First-principles data

According to PBEsol ΔSCF on r2SCAN+rVV10 geometries, a C atom (in C4F2; bonded to F and 2 C, and to Ta of the surface) of reacted hexafluorobutadiene (split into 4 × F (on Ta) and C4F2 (on Ta)) on bare Ta(110) (coverage 0.81 per nm²) (remark: not checked against measurements; other products may be lower) has a core-level C 1s binding-energy shift (relative to C bonded to 2 C and F in gaseous C4F6, after adding the adsorbate-free surface's work function) of -3.13 eV.
At the DD-r2SCAN level, F on O's site next to Hf on Al's site in α-Al2O3 (space group R-3c) (in its lowest form at each charge) (remark: the supercell may bias an open shell's anisotropy; not checked against measurements) shows a lowest principal value of the elastic dipole tensor for q = +1, E_F = E_VBM (positive = expansive) of 13.8 eV, a median eigenvalue of P_ij for q = +1 and E_F = E_v (positive = lattice expansion) of 18.9 eV and a highest elastic dipole principal value for the defect with charge +1, Fermi level at the top of the valence band (expansion positive) of 35.2 eV.